Within PBE0-D3(BJ)//ωB97X-D3(BJ), the gas-phase dissociative electron attachment e⁻ + EtC≡CEt → CH3CH2CC + C2H5⁻ (parent molecule: 3-hexyne) (remark: not checked against measurements) is found to have a thermochemical onset at 0 K of 5.68 eV.
Within r²SCAN-D4//ωB97X-D3(BJ), the gas-phase dissociative ionization e⁻ + HfI(NMe2)2 → HfI(NMe2) + NMe2⁺ + 2 e⁻ (remark: not checked against measurements; a ground state's spin is unsure; the ion is taken intact, though it has a lower isomer) is found to have a thermochemical onset at 0 K of 12.63 eV.
Within B2GP-PLYP-D3(BJ)//ωB97X-D3(BJ), the gas-phase dissociative ionization e⁻ + InMe2(OCH2CF3) → InMe2 + OCH2CF3⁺ (rearranged) + 2 e⁻ (remark: not checked against measurements) is found to have a thermochemical onset at 0 K of 11.55 eV.
the gas-phase dissociative electron attachment e⁻ + PMe2(SMe) → PMe2⁻ + SMe was studied in r²SCAN-D4//ωB97X-D3(BJ) (remark: not checked against measurements), where its thermochemical onset at 0 K equals 2.25 eV.
Within B2GP-PLYP-D3(BJ)//ωB97X-D3(BJ), dissociative electron capture by gaseous TiF3(NH3) to give TiF2(NH3)⁻ and atomic fluorine (remark: not checked against measurements) is found to have a thermochemical onset at 0 K of 5.86 eV.
Within ωB97M-V//ωB97X-D3(BJ), the gas-phase dissociative ionization e⁻ + n-C5H12 → nBu + CH3⁺ + 2 e⁻ (parent molecule: pentane) is found to have a thermochemical onset at 0 K of 13.52 eV.
Within B2GP-PLYP-D3(BJ)//ωB97X-D3(BJ), dissociative electron capture by gaseous AsH2(SiH3) to give AsH(SiH3)⁻ and atomic hydrogen (remark: not checked against measurements) is found to have a thermochemical onset at 0 K of 1.35 eV.
the gas-phase dissociative electron attachment e⁻ + Ge(NHMe)(NEtMe) → Ge(NEtMe)⁻ + NHMe was studied in PBE0-D3(BJ)//ωB97X-D3(BJ) (remark: not checked against measurements; a ground state's spin is unsure), where its thermochemical onset at 0 K equals 2.77 eV.
the gas-phase dissociative electron attachment e⁻ + OsMe2 → OsMe⁻ + CH3 was studied in CCSD(T)//ωB97X-D3(BJ) (remark: not checked against measurements; a ground state's spin is unsure), where its thermochemical onset at 0 K equals 1.52 eV.
Within B2GP-PLYP-D3(BJ)//ωB97X-D3(BJ), the gas-phase dissociative electron attachment e⁻ + Hf(NH2)(NMe2)3 → Hf(NMe2)3 + NH2⁻ (remark: not checked against measurements) is found to have a thermochemical onset at 0 K of 3.98 eV.
Within CCSD(T)//ωB97X-D3(BJ), the gas-phase ion-pair formation e⁻ + MeNHNH2 → NH2NHCH2⁺ + H⁻ + e⁻ (parent molecule: methylhydrazine) (remark: not checked against measurements) is found to have a thermochemical onset at 0 K of 9.15 eV.
Within PBE0-D3(BJ)//ωB97X-D3(BJ), the gas-phase DEA reaction InCl3(PH3) + e⁻ → InCl2(PH3) + Cl⁻ (remark: not checked against measurements) is found to have a thermochemical onset at 0 K of 0.33 eV.
the gas-phase dissociative ionization e⁻ + PH(NMe2) → P(NMe2)⁺ + H + 2 e⁻ was studied in r²SCAN-D4//ωB97X-D3(BJ) (remark: not checked against measurements), where its thermochemical onset at 0 K equals 10.00 eV.
Within r²SCAN-D4//ωB97X-D3(BJ), neutral loss of NiPr2 on electron ionization of gaseous SiCl3(NiPr2) (products: SiCl3⁺ + NiPr2 + 2 e⁻) (remark: not checked against measurements) is found to have a thermochemical onset at 0 K of 11.68 eV.
the gas-phase DEA reaction GaClI + e⁻ → GaCl + I⁻ was studied in r²SCAN-D4//ωB97X-D3(BJ) (remark: not checked against measurements), where its thermochemical onset at 0 K equals -1.88 eV.
Within ωB97M-V//ωB97X-D3(BJ), the gas-phase ion-pair formation e⁻ + CuFCl → CuCl⁺ + F⁻ + e⁻ (remark: not checked against measurements) is found to have a thermochemical onset at 0 K of 10.02 eV.
Within PBE0-D3(BJ)//ωB97X-D3(BJ), the gas-phase dissociative electron attachment e⁻ + SiH2(OEt)2 → SiH(OEt)2⁻ + H (remark: not checked against measurements) is found to have a thermochemical onset at 0 K of 2.62 eV.
the gas-phase ion-pair formation e⁻ + AlMe3(NMe3) → AlMe2(NMe3)⁺ + CH3⁻ + e⁻ was studied in PBE0-D3(BJ)//ωB97X-D3(BJ) (remark: not checked against measurements), where its thermochemical onset at 0 K equals 8.30 eV.
Within r²SCAN-D4//ωB97X-D3(BJ), the Br⁻ + PtBr⁺ ion-pair channel of gas-phase PtBr2 under electron impact (remark: not checked against measurements) is found to have a thermochemical onset at 0 K of 9.47 eV.
the gas-phase dissociative ionization e⁻ + GeMe3(SiH3) → GeMe3⁺ + SiH3 + 2 e⁻ was studied in PBE0-D3(BJ)//ωB97X-D3(BJ) (remark: not checked against measurements), where its thermochemical onset at 0 K equals 9.35 eV.
Within B2GP-PLYP-D3(BJ)//ωB97X-D3(BJ), the gas-phase electron-impact dissociative ionization e + BFBr2 → BFBr⁺ + Br + 2e (remark: not checked against measurements) is found to have a thermochemical onset at 0 K of 11.91 eV.
the gas-phase dissociative electron attachment e⁻ + SiMe2(NC4H8) → SiMe(NC4H8) + CH3⁻ (ligand: pyrrolidino) was studied in PBE0-D3(BJ)//ωB97X-D3(BJ) (remark: not checked against measurements), where its thermochemical onset at 0 K equals 2.24 eV.
Within B2GP-PLYP-D3(BJ)//ωB97X-D3(BJ), the reaction Ti(SH)2(g) + e⁻ → Ti(SH)(g) + SH⁻(g) (remark: not checked against measurements) is found to have a thermochemical onset at 0 K of 1.59 eV.
the gas-phase dissociative ionization e⁻ + MoCl3(OMe) → MoCl2(OMe)⁺ + Cl + 2 e⁻ was studied in B2GP-PLYP-D3(BJ)//ωB97X-D3(BJ) (remark: not checked against measurements), where its thermochemical onset at 0 K equals 11.29 eV.